yttrium tetraboride (YB4) (P4/mbm, no. 127), Al interstitial by r2SCAN meta-GGA => binding energy of a single interstitial Al atom -5.31 eV, insertion voltage V_ins (one Al atom added) -1.77 V, volume change on inserting one Al atom 13.4 Å3, difference in total cell magnetic moment (with minus without one interstitial Al atom) 0.26 μ_B